Computed values

AgCu4AuSn2 (Amm2), neutral Sn-on-Cu antisite (site 1 of 2), 32-atom cell, from the pure elements
functional: r2SCAN+SOC
remark: doubtful: it includes the strain energy of another functional's geometry
defect formation energy: 1.45 eV

Hf2 S4 Te2 V1 (#12)
functional: BEEF-vdW
remark: doubtful: it includes the strain energy of another functional's geometry
energy of formation: -1.07 eV per atom

Ge1 Ti2 (#189)
functional: OFR2
remark: doubtful: it includes the strain energy of another functional's geometry
energy of formation: -0.65 eV per atom

Mo2BC (Cmcm), P substituting for C, 1 in 8
functional: SOGGA11
density of states within about 0.4 eV of the Fermi level: 0.395 states/eV per atom

(110) Ru5 Si1 Ti4 surface (#123), 8.6 Å film
functional: hybrid DFT (HSE06)
calculated band gap: 0.00 eV

C2 Hf4 N5 Ti3 (#160), Bi substitutional on Hf (site 2 of 4), 8.33% Bi
functional: DFT-PBEsol
lattice constant a: 3.149 Å
lattice constant c: 53.68 Å
mean distance from the doped site to its 6 nearest neighbours: 2.407 Å
change in volume per atom: 2.024 %

Ga1 Mn1 Rh2 (#225), Ni substitutional on Mn, 25% Ni
functional: DFT-PBEsol
density of states within about 0.4 eV of the Fermi level: 0.679 states/eV per atom
spin polarisation near the Fermi level: 30.20 %
net spin moment of the cell: 14.3 μB
largest spin moment on one atom: 3.456 μB

Sc2Te3 (R-3c), (0001) surface, 6.6 Å film
functional: DFT (r2SCAN)
surface energy: 0.72 J/m²

(101) Ba3 In2 O4 S2 surface (#139), 8.4 Å film
functional: r2SCAN+D3(BJ)-ATM
surface energy: 0.90 J/m²

(010) Cu2 F6 La1 surface (#12), 6.1 Å film
functional: hybrid DFT (HSE06)
net moment: 0.11 μB per atom

Ta1 Ti4 W13 (#8), far pair
functional: vdW-DF-cx
density of states within about 0.4 eV of the Fermi level: 0.781 states/eV per atom

yttrium dicarbide (#12), neutral C vacancy (next to 2 C), 24-atom cell
functional: DFT (r2SCAN)
mean outward shift of the defect site's first shell of neighbours: 0.274 Å
largest shift of a host atom: 0.614 Å

(110) cobalt monoboride surface (#141), 6.2 Å film
functional: r2SCAN+rVV10
calculated band gap: 0.00 eV
expt.: bulk CoB (Pnma): band gap 0 eV (a metal, no gap)

Ti5Ge (Cmmm), (010) surface, 12.7 Å film
functional: DFT (r2SCAN)
mean distance to the nearest neighbour: 2.753 Å
distance between the film's outermost nuclei: 10.43 Å
shortest distance between two atoms: 2.753 Å

(001) Gd2 O5 Zr1 surface (#63), 16.3 Å film
functional: rigid-ion Morse (force field)
surface energy: 1.01 J/m²

Al2 Ge1 O9 Ti2 (#12), S substitutional on O (site 3 of 7), 1 in 18
functional: hybrid DFT (HSE06)
calculated widest gap near the Fermi level: 1.545 eV
calculated gap between filled and empty levels: 1.545 eV

(010) Pd1 V4 surface (#69), 6.4 Å film
functional: r2SCAN+D3(BJ)-ATM
surface energy: 2.68 J/m²

Ir1 O6 Rh1 Sr1 (#149)
functional: DFT (r2SCAN)
density of states within about 0.4 eV of the Fermi level: 0.506 states/eV per atom
spin polarisation near the Fermi level: 28.56 %
largest spin moment on one atom: 0.842 μB

(110) Cr1 Cs2 F6 Na1 surface (#225), 6.1 Å film
functional: DFT (r2SCAN)
net moment: 0.30 μB per atom

Nb3 Rh1 (#223), Au substitutional on Rh, 6.25% Au
functional: HISS
density of states within about 0.4 eV of the Fermi level: 0.565 states/eV per atom

ScCuZnAl (F-43m), neutral Sc-on-Zn antisite, 32-atom cell, from the pure elements
functional: DFT (LDA)
remark: doubtful: it includes the strain energy of another functional's geometry
defect formation energy: 1.11 eV

(111) Mo1 W1 surface (#227), 3.6 Å film
functional: hybrid DFT (HSE06)
remark: doubtful: it includes the strain energy of another functional's geometry
surface energy: 3.85 J/m²

(110) In4 Pd1 Y5 surface (#123), 5.0 Å film
functional: HISS
density of states within about 0.2 eV of the Fermi level: 0.680 states/eV per atom

Ca1 Fe1 Mn1 Si2 (#119)
functional: MACE-MPA-0 (machine-learned potential)
bulk modulus: 93 GPa